First-principles data

α-cristobalite SiO2(101) with 4.9 Q³ silanols/nm², C atom (in C10H24MoN3; bonded to N and 3 C; one of 2 alike) of the adsorbed product of the step O-H* + Mo(NtBu)2(NMe2)2 → O-Mo(NtBu)2(NMe2)* + HNMe2, surface coverage 0.61 nm⁻²
functional: r2SCAN ΔSCF on r2SCAN+rVV10 geometries
remark: not checked against measurements; the product may have lower forms
core-level C 1s binding-energy shift (relative to C bonded to N and 3 C in gaseous Mo(NtBu)2(NMe2)2): 0.24 eV
initial-state part of the C 1s shift (relative to C bonded to N and 3 C in gaseous Mo(NtBu)2(NMe2)2): 0.71 eV
final-state (screening) part of the C 1s shift (relative to C bonded to N and 3 C in gaseous Mo(NtBu)2(NMe2)2): -0.47 eV

bare non-crystalline InGaZnO4, C atom (bonded to 2 H, C and In; one of 2 alike) of intact adsorbed InEt3, surface coverage 0.86 nm⁻²
functional: PBEsol ΔSCF on r2SCAN+rVV10 geometries
remark: not checked against measurements; one small patch, and a learned potential made the glass; at best metastable, as a reacted form is lower
core-level C 1s binding-energy shift (relative to C bonded to 2 H, C and In in gaseous InEt3): -0.15 eV